First-principles data

Hf₄CuGa (space group P4/mcc), Vac(Cu)⁰ defect, 24-atom supercell, referenced to the pure elements by rev-vdW-DF2 (remark: doubtful: it includes the strain energy of another functional's geometry) => defect formation energy 1.37 eV
RaPbTeO6 (space group P312), (11-20) surface, 11.0 Å film by HSE06 => calculated minimum direct energy gap 3.193 eV
Mn₂FePtNiPd₇ (space group Cm) by r²SCAN+rVV10 => magnetization M 1.23 μB/atom
HfMoN (space group P4/nmm), (1 1 0) surface, thickness t = 9.0 Å by LDA => calculated electronic band gap 0.00 eV
Rh₂In₂Sn (space group P4/mbm) by r2SCAN => cell length a 7.030 angstrom, c-axis lattice parameter 3.778 angstrom
LiYPo₂ (space group R3̄m) by PBEsol => lowest Γ-point phonon frequency excluding acoustic modes (imaginary reported as negative) 68.99 1/cm
Ag2AuIn (space group Imm2) by MACE-MPA-0 (machine-learned potential) => E_mix (ref. Ag₃In and Au₃In, both I4/mmm) -34.06 meV/atom
Au2Ag3 (space group Immm), (001) surface, 14.3 Å film by MACE-MPA-0 (machine-learned potential) => surface energy 0.84 J/m^2